{"compound": "Ba4Sc2Hf2O11", "space_group": "#123", "method": "HSE06", "computed energy band gap [eV]": 3.20}
{"compound": "Zn2Ti3O8", "space_group": "#14", "method": "r2SCAN", "net spin moment [μ_B/atom]": 0.00}